DFT-r2SCAN predicts that diffusion of interstitial S in zinc-blende BN (path: the lowest for long-range travel, charge +2) (remark: a change of spin could lower the barrier; a rival form or path lies close; not checked against measurements) has a minimum eigenvalue of ΔP_ij = P_ij(saddle) − ⟨P_ij(ground state)⟩, averaged over orientations, P being the elastic dipole tensor (positive for expansion) of -16.5 eV, an intermediate principal value of the saddle-point elastic dipole tensor relative to the orientation-averaged ground state (positive = expansive) of 4.4 eV and a largest principal value of the saddle-point elastic dipole tensor relative to the orientationally averaged ground-state dipole tensor (positive for lattice expansion) of 7.5 eV.